Formula & Space group & Theory & Remark & μn (⊥ c, T = 300 K) [cm²/Vs] \\
\hline
hexagonal NaSnP & P6_3mc, hexagonal & PBEsol on HSE06 bands with spin–orbit coupling & doubtful & 264.4 \\